amorphous Al2O3 with 7.2 OH per nm², reaction O-H* + Mo(PhEt)2 → O-Mo(PhEt)(PhEt·H)* (Mo(PhEt)2 = bis(ethylbenzene)molybdenum), 2.22 nm² cell, gas at 10 Pa / transition-state theory on r²SCAN+rVV10 (remark: this method missed its lab check on sticking probabilities; a lower path may exist; one patch of a glass that a learned potential made; other bonds change too; the slab has a lower form) / activation energy of the reaction from the adsorbed state, from the local Arrhenius slope at 250 °C 1.30 eV / log10 of the pre-exponential factor for the reaction from the adsorbed state in s⁻¹ at 250 °C 12.0 / log10 of the forward rate constant from the adsorbed state (s⁻¹) at 250 °C -0.6 / log10 of the back-reaction rate constant in s⁻¹ at 250 °C 2.8 / log10 of the forward turnover frequency in s⁻¹ at 250 °C, neglecting the reverse reaction -4.8
methylated amorphous SiO2 (a model of SiOCH), with 2.8 Si-CH3 and 1.4 OH per nm², reaction C-H* + RuO4 → C-(RuO4·H)*, 1.45 nm² cell, gas at 10 Pa / transition-state theory on r²SCAN+rVV10 (remark: this method missed its lab check on sticking probabilities; a lower, reacted state exists; one patch of a glass that a learned potential made; the slab may have a lower form) / activation energy of the reaction from the adsorbed state, from the local Arrhenius slope at 250 °C 1.27 eV / log10 of the pre-exponential factor for the reaction from the adsorbed state in s⁻¹ at 250 °C 11.5 / log10 of the forward rate constant from the adsorbed state (s⁻¹) at 250 °C -0.8 / log10 of the back-reaction rate constant in s⁻¹ at 250 °C -6.3 / log10 of the probability of reaction per gas-surface collision at 250 °C -11.5
amorphous Si₃N₄ with surface densities of 4.3 NH₂ and 4.3 NH per nm², reaction [C5HF6O2]* + Mo(CO)6 → [C5HF6O2]Mo(CO)5* + CO at a full inhibitor layer of hexafluoroacetylacetone (enol) (bound by Hhfac + NH2* → C5HO2F6* + NH3; 1.7 per nm²), less one molecule per cell,, 10 Pa gas pressure, 1.16 nm² cell / transition-state theory on optB88-vdW//r²SCAN+rVV10 (remark: not checked against measurements; its edge-sharing tetrahedra may be unusually reactive; one patch of a glass that a learned potential made; the slab has a lower form; with estimated vibrations) / activation energy of the reaction from the adsorbed state, from the local Arrhenius slope at 250 °C 1.47 eV / log10 of the forward rate constant from the adsorbed state (s⁻¹) at 250 °C -1.2 / log10 of the back-reaction rate constant in s⁻¹ at 250 °C 8.2 / log10(k_des/s⁻¹) of the gaseous product at 250 °C 12.7 / log10 of the probability of reaction per gas-surface collision at 250 °C -10.1
amorphous HfO₂ with 6.7 OH per 100 Å² of surface, reaction O-H* + Hf(NMe2)4 → O-Hf(NMe2)3* + HNMe2 (Hf(NMe2)4 = tetrakis(dimethylamido)hafnium) at a full inhibitor layer of 3-hexyne (bound by hexyne + H* → C6H11*; 2.5 per nm²), less one molecule per cell,, 10 Pa gas pressure, 1.19 nm² cell / transition-state theory on HSE06-D3(BJ)//r²SCAN+rVV10 (remark: not checked against measurements; one patch of a glass that a learned potential made; with estimated vibrations) / activation energy of the reaction from the adsorbed state, from the local Arrhenius slope at 250 °C 0.28 eV / log10 of the forward rate constant from the adsorbed state (s⁻¹) at 250 °C 5.4 / log10 of the back-reaction rate constant in s⁻¹ at 250 °C 5.4 / log10 of the probability of reaction per gas-surface collision at 250 °C -3.6
bare ruthenium(0001), reaction butanal → C4H7O* + H* (by C-H scission), 10 Pa gas pressure, 1.01 nm² cell / transition-state theory on optB88-vdW//r²SCAN+rVV10 (remark: r2SCAN+rVV10 missed its lab check on sticking probabilities) / activation energy of the reaction from the adsorbed state, from the local Arrhenius slope at 250 °C 0.11 eV / log10 of the forward rate constant from the adsorbed state (s⁻¹) at 250 °C 11.9 / log10 of the back-reaction rate constant in s⁻¹ at 250 °C 6.9 / log10 of the probability of reaction per gas-surface collision at 250 °C 0.0
bare TiN(100), reaction HfCl4 → HfCl3* + Cl* at a full inhibitor layer of butanethiol (bound by BuSH → C4H9S* + ½ H2; 5.6 per nm²), 1.78 nm² cell, gas at 10 Pa / transition-state theory on optB88-vdW//r²SCAN+rVV10 (remark: not checked against measurements; from a constrained structure, not a true saddle; the inhibitors move aside, over an unknown barrier; the reference layer relaxed to a lower form; the top may be a constrained point on the way into the layer; with estimated vibrations) / activation energy of the reaction from the adsorbed state, from the local Arrhenius slope at 250 °C 2.64 eV / log10 of the forward rate constant from the adsorbed state (s⁻¹) at 250 °C -13.8 / log10 of the probability of reaction per gas-surface collision at 250 °C -27.2
bare tungsten(110), reaction Hf(OtBu)4 → C16H35HfO4* + H* (by C-H scission; Hf(OtBu)4 = tetrakis(tert-butoxo)hafnium) at a full inhibitor layer of acetylacetone (enol) (bound by Hacac → C5H7O2* + ½ H2; 2.7 per nm²), 10 Pa gas pressure, 1.48 nm² cell / transition-state theory on r²SCAN+rVV10 (remark: not checked against measurements; with estimated vibrations) / activation energy of the reaction from the adsorbed state, from the local Arrhenius slope at 250 °C 2.48 eV / log10 of the pre-exponential factor for the reaction from the adsorbed state in s⁻¹ at 250 °C 9.7 / log10 of the forward rate constant from the adsorbed state (s⁻¹) at 250 °C -14.1 / log10 of the back-reaction rate constant in s⁻¹ at 250 °C 11.4 / log10 of the probability of reaction per gas-surface collision at 250 °C -27.6